At the LDA level, CdMg3SSe2Te (Amm2) shows a calculated energy gap of 1.0 eV.